Crystal & Symmetry & Method & ΔE$_f$ [eV atom⁻¹] \\
\hline
InAlO3 & R3c & SevenNet-l3i5 (machine-learned potential) & -2.23 \\